DFT results

According to PBEsol, BaScMg<sub>2</sub>In<sub>2</sub> intermetallic (P-3m1) has a density of states within about 0.2 eV of the Fermi level of 0.680 states/eV per atom, a shear modulus (Hill average) of 26.10 GPa, a Young's modulus (Hill average) of 64.16 GPa, an elastic constant C11 of 87.01 GPa, an elastic constant C12 of 29.92 GPa and an elastic constant C13 of 17.30 GPa.